First-principles data

Within r2SCAN, Ba2In4IrPd(010) surface (Amm2, No. 38) (9.0 Å film) is found to have an avg. NN distance r_NN of 2.799 Å, a z_max − z_min of the slab's atomic positions of 7.165 Å and a min. internuclear distance of 2.686 Å. Within r2SCAN, InMgNiRh(110) surface (F-43m, No. 216) (6.6 Å film) is found to have an avg. NN distance r_NN of 2.600 Å, a z_max − z_min of the slab's atomic positions of 4.680 Å and a min. internuclear distance of 2.480 Å. BaP2RhTi(100) surface (I-4m2, No. 119) (7.9 Å film) was studied in PBEsol, where its avg. NN distance r_NN equals 2.529 Å, its z_max − z_min of the slab's atomic positions equals 6.310 Å and its min. internuclear distance equals 2.255 Å. RhTi3Zn2(110) surface (P4mm, No. 99) (6.6 Å film) was studied in r2SCAN, where its avg. NN distance r_NN equals 2.602 Å, its z_max − z_min of the slab's atomic positions equals 4.997 Å and its min. internuclear distance equals 2.483 Å. Within r2SCAN, In4IrLa(001) surface (Pmma, No. 51) (14.9 Å film) is found to have an avg. NN distance r_NN of 2.838 Å, a z_max − z_min of the slab's atomic positions of 12.93 Å and a min. internuclear distance of 2.602 Å. Within r2SCAN, CoS6Ti3(11-20) surface (R-3, No. 148) (11.5 Å film) is found to have an avg. NN distance r_NN of 2.307 Å, a z_max − z_min of the slab's atomic positions of 11.30 Å and a min. internuclear distance of 2.218 Å. The (001) surface of SrMgSn (Pnma) (4.4 Å film) was studied in r2SCAN, where its avg. NN distance r_NN equals 2.983 Å, its z_max − z_min of the slab's atomic positions equals 3.225 Å and its min. internuclear distance equals 2.844 Å. Ag2NiO2Se2Sr2(100) surface (I4/mmm, No. 139) (5.9 Å film) was studied in r2SCAN, where its avg. NN distance r_NN equals 2.387 Å, its z_max − z_min of the slab's atomic positions equals 4.784 Å and its min. internuclear distance equals 1.966 Å. ordered Sr0.5Ca0.5Ag(110) surface (P4/mmm, No. 123) (8.0 Å film) was studied in r2SCAN, where its avg. NN distance r_NN equals 3.134 Å, its z_max − z_min of the slab's atomic positions equals 5.655 Å and its min. internuclear distance equals 3.001 Å. AgAu2Cu2Pd2(001) surface (C2/m, No. 12) (5.9 Å film) was studied in r2SCAN, where its avg. NN distance r_NN equals 2.583 Å, its z_max − z_min of the slab's atomic positions equals 4.693 Å and its min. internuclear distance equals 2.536 Å. Mo3Nb2Ta(010) surface (Cmmm, No. 65) (6.9 Å film) was studied in r2SCAN, where its avg. NN distance r_NN equals 2.732 Å, its z_max − z_min of the slab's atomic positions equals 4.716 Å and its min. internuclear distance equals 2.692 Å. The (110) surface of TiCoAgAl (P4mm) (4.0 Å film) was studied in r2SCAN, where its avg. NN distance r_NN equals 2.444 Å, its z_max − z_min of the slab's atomic positions equals 2.358 Å and its min. internuclear distance equals 2.284 Å. Within PBEsol, HgPSbSn3(010) surface (P2_1/m, No. 11) (4.0 Å film) is found to have an avg. NN distance r_NN of 2.785 Å, a z_max − z_min of the slab's atomic positions of 2.643 Å and a min. internuclear distance of 2.636 Å. A (010) thin film of AlCa2Si (about 11 Å thick (on the ordered crystal's own axes), with Zr for the outermost Ca) was studied in PBEsol, where its avg. NN distance r_NN equals 2.758 Å, its z_max − z_min of the atomic positions equals 9.097 Å and its nearest-neighbour distance from a substitution site to the rest of the slab equals 2.704 Å. Within r2SCAN, GaGe2Sb(110) surface (I-42d, No. 122) (8.4 Å film) is found to have an avg. NN distance r_NN of 2.510 Å, a z_max − z_min of the slab's atomic positions of 7.142 Å and a min. internuclear distance of 2.431 Å. Within PBEsol, a (100) film of CaFe2SiP (about 8 Å thick, with Y for the outermost Ca) (remark: doubtful) is found to have an avg. NN distance r_NN of 2.319 Å, a z_max − z_min of the atomic positions of 6.211 Å and a nearest-neighbour distance from a substitution site to the rest of the slab of 2.928 Å. A two-dimensional crystal of Hf2S4Se2Zr (C2, No. 5) (3 layers) was studied in HSE06+D3, where its avg. NN distance r_NN equals 2.560 Å, its z_max − z_min of the atomic positions equals 15.48 Å and its average spacing between neighboring layers equals 6.133 Å. Within HSE06, O6PbSnSr2(010) surface (P2_1/c, No. 14) (8.8 Å film) is found to have an avg. NN distance r_NN of 2.112 Å, a z_max − z_min of the slab's atomic positions of 7.963 Å and a min. internuclear distance of 1.942 Å. Within HSE06, CuScSrTe3(010) surface (P2_1/m, No. 11) (6.3 Å film) is found to have an avg. NN distance r_NN of 2.734 Å, a z_max − z_min of the slab's atomic positions of 5.521 Å and a min. internuclear distance of 2.537 Å. Within r2SCAN, CdHg2SeTe2(100) surface (Cmc2_1, No. 36) (20.2 Å film) is found to have an avg. NN distance r_NN of 2.722 Å, a z_max − z_min of the slab's atomic positions of 18.48 Å and a min. internuclear distance of 2.655 Å. alpha-gallium dibromide(001) surface (5.0 Å film) was studied in r2SCAN, where its avg. NN distance r_NN equals 2.443 Å, its z_max − z_min of the slab's atomic positions equals 3.821 Å and its min. internuclear distance equals 2.340 Å. Within PBEsol, AsAuLa(11-20) surface (P3m1, No. 156) (11.0 Å film) is found to have an avg. NN distance r_NN of 2.755 Å, a z_max − z_min of the slab's atomic positions of 9.515 Å and a min. internuclear distance of 2.461 Å. RhZn4Zr5(110) surface (P4/mmm, No. 123) (9.4 Å film) was studied in r2SCAN, where its avg. NN distance r_NN equals 2.808 Å, its z_max − z_min of the slab's atomic positions equals 7.253 Å and its min. internuclear distance equals 2.666 Å. Within r2SCAN, CuNi3Sn3(010) surface (Cm, No. 8) (10.1 Å film) is found to have an avg. NN distance r_NN of 2.473 Å, a z_max − z_min of the slab's atomic positions of 8.425 Å and a min. internuclear distance of 2.370 Å.